First-principles data

compound & case & theory & remark & result \\
\hline
Mn at the coincidence interface of Ir(111) with two sheets of graphene & solute coverage of one atom per 0.83 nm², surface unit cells matched 13:16, relative rotation 13.9°, -0.5% and -0.5% strain on graphene & rev-vdW-DF2 & the same calculation in r2SCAN missed its lab check; an idealized interface, with no sites tried inside the graphene & change in ideal work of separation per segregant atom, Rice-Wang thermodynamic model, segregant on the Ir fracture surface (negative if embrittling) 0.00 eV \\
V segregated at the Σ9 (114)[1-10] symmetric tilt grain boundary in bcc Mo & 1 solute atom per 0.84 nm² & PBEsol & only its sign in r2SCAN was checked against measurements & Δ(2γ_int) per solute atom in the Rice-Wang model, solute at its most stable site on either fracture surface (negative = embrittling) 0.12 eV \\